Computed values

r²SCAN gives InGeSi (space group P2/m) an energy of formation of 0.0 eV/atom.
r²SCAN predicts that strontium nickel nitride (SrNi<sub>2</sub>N<sub>2</sub>) (space group I4<sub>1</sub>/amd, tetragonal) has an energy of formation of -0.1 eV/atom.
r2SCAN+U predicts that hafnium titanium oxide (HfTi<sub>2</sub>O<sub>5</sub>) (space group P2<sub>1</sub>, monoclinic) has an energy of formation of -3.4 eV/atom.
r²SCAN gives the Mg-Ti compound Mg<sub>2</sub>Ti<sub>3</sub> (space group Cmcm, orthorhombic) an energy of formation of 0.0 eV/atom.
r²SCAN predicts that cobalt palladium silicide (CoPd<sub>11</sub>Si<sub>6</sub>) (space group Amm2, orthorhombic) has an energy of formation of -0.6 eV/atom.
r²SCAN predicts that scandium hafnium silicide (ScHfSi) (space group Fmmm, orthorhombic) has an energy of formation of -0.6 eV/atom.
HSEsol gives rubidium mercury fluoride (RbHgF<sub>2</sub>) (space group P-1, triclinic) an energy of formation of -1.9 eV/atom.
r²SCAN gives rubidium nitride (RbN) (space group Immm, orthorhombic) an energy of formation of -0.1 eV/atom.
r²SCAN gives ScGe3 (space group Cmmm) an energy of formation of -0.4 eV/atom.
r²SCAN gives vanadium ruthenium silicide (V<sub>2</sub>RuSi<sub>6</sub>) (space group Cccm, orthorhombic) an energy of formation of -0.4 eV/atom.
r2SCAN+D4 predicts that Bi<sub>3</sub>O<sub>2</sub>Se<sub>3</sub> (space group I4/mmm, tetragonal) has an energy of formation of -0.8 eV/atom.
r2SCAN+rVV10 predicts that V3PdSb3 (space group P63/mmc) has an energy of formation of 0.0 eV/atom.
r2SCAN+rVV10 gives AcCuO2 (space group R-3m) an energy of formation of -2.5 eV/atom.
r²SCAN predicts that Ba<sub>2</sub>PtSiO<sub>6</sub> (space group P4<sub>1</sub>, tetragonal) has an energy of formation of -2.4 eV/atom.
r2SCAN+rVV10 predicts that GeTeS<sub>4</sub> (space group P1, triclinic) has an energy of formation of -0.2 eV/atom.
r2SCAN+U gives orthorhombic LaTiO<sub>3</sub> an energy of formation of -3.6 eV/atom.
r²SCAN predicts that HfNi3H (space group Pm-3m) has an energy of formation of -0.2 eV/atom.
r²SCAN gives potassium niobium oxide (K<sub>2</sub>Nb<sub>4</sub>O<sub>11</sub>) (space group C2/c, monoclinic) an energy of formation of -2.8 eV/atom.
r²SCAN predicts that LaMg3N3 (space group C2/m) has an energy of formation of -1.1 eV/atom.
r²SCAN gives eta-Ta2N3 (space group Pnma) an energy of formation of -1.2 eV/atom.
r²SCAN gives cobalt copper germanide (Co<sub>2</sub>CuGe<sub>3</sub>) (space group P2<sub>1</sub>/c, monoclinic) an energy of formation of 0.0 eV/atom.
r²SCAN predicts that Fe2Al5Ge3 (space group P3m1) has an energy of formation of -0.1 eV/atom.
r2SCAN+rVV10 gives copper mercury aluminum oxide (CuHg<sub>3</sub>AlO<sub>5</sub>) (space group P2<sub>1</sub>, monoclinic) an energy of formation of -1.2 eV/atom.
r2SCAN+U predicts that potassium lithium titanium fluoride (K<sub>3</sub>Li<sub>2</sub>Ti<sub>2</sub>F<sub>11</sub>) (space group P4mm, tetragonal) has an energy of formation of -3.4 eV/atom.